the reaction HCOOH* → HCOO* + H* on Mo(110) precovered with 8.9 Cl per nm², 1.12 nm² cell
functional: rev-vdW-DF2
remark: this method missed its lab check on clean surfaces' barriers; the layer rearranges into a higher form than its reference, and a lower one may exist; any barrier to entering the layer is left out
E$_{TS}$ − E(gas-phase reactant): 0.26 eV

reaction Rh(acac)3* → Rh(acac)2* + acac* on Rh(111) precovered with 3.8 NH per nm², 1.57 nm² cell, acac: acetylacetonate
functional: RPBE//rev-vdW-DF2
remark: any barrier to entering the layer is left out; only an estimate, as no saddle converged
E$_{TS}$ − E(gas-phase reactant): 3.79 eV